DFT results

A surface Ga atom (bonded to 3 O, and to N of the adsorbate; 0.2 Å below the adsorbate-free surface's top heavy atom) beside reacted trisilylamine (split into H8NSi3 (on Ga and O) and H (on Ga)) on bare (010) face of beta-Ga$_2$O$_3$ (coverage = 0.73/nm2) was studied in r2SCAN+rVV10 (remark: the surface is metastable, as it has a lower form; other products may be lower), where its distance from Ga to its nearest bonded O neighbour equals 1.76 Å, its distance from Ga to its farthest bonded O neighbor equals 1.84 Å and its surface–adsorbate Ga–N bond length equals 2.10 Å.

Within RPBE ΔSCF on r2SCAN+rVV10 geometries, a surface Ru atom (bonded to 2 H and 9 Ru; level with the adsorbate-free surface's top heavy atom; one of 3 alike) beside reacted Hf(NEtMe)4 (turned into C12H33HfN4 (with H from the slab, with no bond to the surface)) on Ru(0001) slab with H adatoms in threefold fcc sites at full monolayer coverage (coverage = 0.63/nm2) (remark: its lab check passed, but had no case like this; other products may be lower) is found to have a binding energy of the Ru 3d5/2 photoemission line (zero at the Fermi level, calibrated using one measured line) of 279.73 eV and a Ru 3d5/2 binding energy shift relative to the substrate peak of -0.26 eV.

N$_{O}$ in monoclinic O$_2$Zr (3-coordinate O site, mean O–Zr bond length 2.09 Å, spin-only moments 1 μB (charge 0) and 0 μB (charge -1), charge -1 in a higher-lying local minimum) was studied in HSE06 + one-dimensional multiphonon theory (remark: one charge is never the lowest (negative U); the host also self-traps holes; other routes probably dominate; such values missed their lab check badly, and real capture can be far faster), where its σ$_p$ (direct multiphonon, 150 K, q = -1) equals 4.1e-15 cm².

the reaction 21/2 ZrSi2(s) + ZrCp2Cl2(g) → 11 ZrSi(s) + 10 SiC(s) + 1/2 ZrCl4(g) + 5 H2(g) was studied in optB88-vdW//rev-vdW-DF2 (remark: this method missed its lab check, putting depositions too far uphill), where its ΔE$_{elec}$ of reaction equals -5.26 eV, its ΔG$_{rxn}$ (200 °C, each gas at 1 bar) equals -8.13 eV, its ΔG$_{rxn}$ (300 °C, each gas at 1 bar) equals -8.50 eV and its ΔG$_{rxn}$ (400 °C, each gas at 1 bar) equals -8.87 eV.

A C atom (in CHF2; bonded to H and 2 F, and to O of the surface) of reacted CF2 (turned into CHF2 (with H from the slab, on Hf and O)) on amorphous HfO$_2$ with 6.7 OH groups/nm² (coverage = 0.84/nm2) was studied in HSE06 ΔSCF on r2SCAN+rVV10 geometries (remark: its lab check passed, but had no case like this; one small patch, and a learned potential made the glass; other products may be lower), where its BE(C 1s) relative to E$_{vac}$ of the surface prior to adsorption (single-line experimental calibration) equals 295.32 eV.

Within DD-RSH-CAM, Mg$_{Al}$ in rhombohedral AlLaO$_3$ [R$\bar{3}$c, #167] is found to have a closest magnesium–oxygen distance, charge state +1 of 1.95 Å, a Δr(Mg) from the lattice site, q = +1 of 0.07 Å, a closest magnesium–oxygen distance, charge state -1 of 2.00 Å and a Δr(Mg) from the lattice site, q = -1 of 0.00 Å.

Within r2SCAN ΔSCF on r2SCAN+rVV10 geometries, a C atom (in a molecule with no bond to the surface; bonded to 2 H, C and Si) of intact adsorbed Si(nPr)(OMe)3 on (101)-oriented α-cristobalite SiO$_2$ with surface concentrations of 2.4 × 10¹⁴ OSi(CH3)3/cm² and 2.4 × 10¹⁴ OH/cm² (coverage = 0.61/nm2) (remark: not checked against measurements; one of several forms of this termination) is found to have a core-level C 1s binding-energy shift (relative to C bonded to 2 H, C and Si in gaseous Si(nPr)(OMe)3) of -0.31 eV, an initial-state part of the C 1s shift (relative to C bonded to 2 H, C and Si in gaseous Si(nPr)(OMe)3) of 0.35 eV and a final-state (screening) part of the C 1s shift (relative to C bonded to 2 H, C and Si in gaseous Si(nPr)(OMe)3) of -0.66 eV.

Within HSE06, a Si dangling bond (backed by two Si and one O) with added O near the interface of HfO2 on Si(001) (distance from interface 2 0.6 Å, within Si, underside (001) face adjoining HfO$_2$) (remark: one site in one model; the site was built around H, so may be tight; a lower structure may be missing; the passivant also bonds to other atoms; not checked against measurements) is found to have a binding energy of O relative to a free O atom (positive if bound), charge state -1 before and after binding of 7.47 eV, a binding energy E$_b$ with respect to a free O atom (E$_F$ at the Si VBM, E$_b$ > 0 if bound) of 6.15 eV, an energy gained on binding a free oxygen atom when the Fermi level lies at silicon mid-gap of 7.03 eV and an oxygen binding energy referenced to the free atom for a Fermi level at the silicon conduction band edge (positive when bound) of 7.47 eV.